Computed values

formula & symmetry & system & method & remark & result \\
\hline
Ta4Nb2TiC7 & Cm & neutral Ta-on-Nb antisite (site 2 of 2), 42-atom cell & HSE06 & doubtful & N(E) within ~0.4 eV of E$_F$ 0.281 states/eV per atom \\
Ag1 Lu1 Te2 & P$\bar{3}$m1, No. 164 & - & rev-vdW-DF2 & - & volume per atom 28.1 Å^3/atom \\
Hf1 Nb2 O8 Ti1(010) & Imm2, No. 44 & 10.1 Å film & HSE06 & doubtful: it includes the strain energy of another functional's geometry & surface energy per unit area 0.53 J m⁻² \\
LiLa2FeO6 & R-3 & P substituting for Li, 1 in 4 & HSE06 & not the ground state; doubtful: it includes the strain energy of another functional's geometry & substitution energy -5.87 eV \\
Pt3 S1 Se7 Sn1 & P3m1, No. 156 & point defect $\mathrm{O_{i}}^{0}$, 48-atom cell, from the pure elements & LDA & doubtful: it includes the strain energy of another functional's geometry & defect formation enthalpy ΔH$_f$ -1.18 eV \\
Al5 As1 P2 Sb2(100) & Imm2, No. 44 & 8.2 Å film & HISS+SOC & doubtful: it includes the strain energy of another functional's geometry & surface energy per unit area 0.78 J m⁻² \\
L12 scandium trialuminide & - & point defect $\mathrm{Vac_{Al}}^{0}$, 32-atom cell & r2SCAN & - & N(E) within ~0.4 eV of E$_F$ 0.327 states/eV per atom \\
Co1 Hf1 In1 Ni1 & F$\bar{4}$3m, No. 216 & - & PBEsol+DMFT & - & largest persistent d-electron local moment in the paramagnet 0.628 μ_B; maximum short-time (τ = 0) d-shell moment 1.494 μ_B \\
Si1 Ti1 Zr1 & P31m, No. 157 & point defect $\mathrm{Si_{Ti}}^{0}$, 27-atom cell & r2SCAN-L & - & N(E) within ~0.4 eV of E$_F$ 0.662 states/eV per atom \\
Mo4 W5(101) & I4/mmm, No. 139 & 11.9 Å film & r2SCAN & - & work function 3.96 eV \\
Ge1 Si2 Sn2 & P$\bar{1}$, No. 2 & point defect $\mathrm{In_{Ge}}$, 1 in 6 & HSE06 & doubtful: the k-points may have missed a band edge, or a crossing of bands & calculated largest eigenvalue gap in the neighborhood of the Fermi level 0.267 eV \\
Al5 As1 P3 Sb1(11$\bar{2}$0) & R3m, No. 160 & 6.0 Å film & r2SCAN+rVV10 & - & ionization potential (IP) 5.34 eV \\
Mo9NiSi6 & C2 & neutral Si vacancy (next to 9 Mo and 1 Ni), 32-atom cell, from the pure elements & LDA & doubtful: it includes the strain energy of another functional's geometry & defect formation enthalpy ΔH$_f$ 3.57 eV \\
Ge1 Mo4 Si2 V1(101) & I4/mcm, No. 140 & 6.5 Å film & HSE06 & - & calculated electronic band gap 0.00 eV \\
Mn1 Se4 Y2 & I4$_1$/amd, No. 141 & point defect $\mathrm{Ga_{Mn}}$, 1 in 4 & r2SCAN+rVV10 & - & substitution energy 1.23 eV \\
Cu2 Se4 Sn1 Tl2(110) & Fmm2, No. 42 & 12.0 Å film & HSE06 & - & ⟨d$_{NN}$⟩ 2.594 angstrom; separation of the film's two opposite outermost atomic planes 11.09 angstrom; minimum nearest-neighbour distance 2.380 angstrom \\
Cu2 La3 Zn7(100) & C2/m, No. 12 & 13.2 Å film & r2SCAN & - & N(E) within ~0.2 eV of E$_F$ 0.582 states/eV per atom \\
Ag3 Al4 Cu1 Pt2 Rh2 Ti4 & I$\bar{4}$2m, No. 121 & - & HSE06 & - & N(E) within ~0.4 eV of E$_F$ 0.443 states/eV per atom; energy of mixing ΔE$_{mix}$ (reference states: Ti$_2$RhPtCu$_2$Al$_2$ and Ti$_2$RhPtAg$_2$Al$_2$, both in space group P$\bar{4}$m2) 4.158 meV/atom \\
Hf1 Mo3 Si8 Ti4 & Pmm2, No. 25 & point defect $\mathrm{C_{Si}}$ (site 2 of 4), 1 in 16 & PBEsol & - & substitution energy 1.54 eV \\
Co2 Cu3 Pt2 & C2/m, No. 12 & - & PBEsol & - & volume per atom 12.4 Å^3/atom \\
Hf2 S8 Sn1 Zr1 & C2/m, No. 12 & free-standing 2D crystal, 1 layer & r2SCAN+D3(BJ) & - & cleavage energy 0.31 J m⁻² \\
At1 Bi1 & C2/m, No. 12 & point defect $\mathrm{Se_{Bi}}$ (3-fold site), 1 in 12 & SG4 & - & calculated HOMO-LUMO gap 0.000 eV \\
Au1 La2 Pd4 Sb3 & C222, No. 21 & point defect $\mathrm{Li_{Pd}}$ (site 2 of 3), 1 in 12 & PET-OMAD-S (machine-learned potential) & doubtful: it relaxed to a cell whose proportions differ from the given one's by over 8% & substitution energy -0.11 eV \\
B2 CoGa & Pm-3m & Ta substituting for Co, 1 in 16 & r2SCAN & doubtful & cell parameter a 2.887 angstrom; mean dopant–neighbour distance over the 8 closest atoms 2.637 angstrom \\
LaPd & P21/m & - & PET-OMat-S (machine-learned potential) & - & volume per atom 25.9 Å^3/atom \\
Cl6 Li1 Mn2 Na1 & R3, No. 146 & - & HSE06 & - & maximum local spin moment 4.591 μ_B \\
Au1 Ba6 Ni1 & P$\bar{3}$1c, No. 163 & - & MACE-MPA-0 (machine-learned potential) & without LO-TO splitting & highest Γ-point phonon frequency 105 cm^-1 \\
Au3 Ca2 Pd2(110) & C2/m, No. 12 & 12.0 Å film & PBEsol & - & N(E) within ~0.2 eV of E$_F$ 0.336 states/eV per atom \\
Au2SeCl2 & P-1 & - & r2SCAN & - & formation energy -0.33 eV atom⁻¹ \\
Ni6 Sn1 Te2 & I4mm, No. 107 & - & mBEEF & - & N(E) within ~0.2 eV of E$_F$ 0.610 states/eV per atom \\
Hf2 Pt2 Se3 Te5 & Cm, No. 8 & point defect $\mathrm{Sb_{Te}}$ (site 4 of 5), 10% Sb & r2SCAN+rVV10 & - & N(E) within ~0.4 eV of E$_F$ 0.199 states/eV per atom \\
MgYAlGe2 & P3m1 & (11-20) surface, 4.2 Å film & HSE06 & - & calculated direct gap E$_g$,dir 1.229 eV \\